DFT results

Zr5Sn3N (P63/mcm), interstitial He by r²SCAN (remark: in a cell of 18 atoms) -> binding energy for single-He insertion -3.04 eV, relaxation volume of one He interstitial 8.3 Å3